At the PET-OMAD-S (machine-learned potential) level, anti-NiAs-type NbN (remark: without LO-TO splitting) shows an ω_max(Γ) of 658 cm-1.